## GaAu<sub>6</sub>Cu<sub>2</sub> (P4<sub>2</sub>/mnm, tetragonal)
DFT (r2SCAN) results
CIE 1976 lightness: 84
a*: 10
CIE b*: 13
C*: 16

## IrCo<sub>2</sub>Ti<sub>3</sub> (P-3m1, trigonal)
DFT (r2SCAN) results
logarithmic volume derivative of the magnetic moment: 1.52
inverse volume compressibility: 188 GPa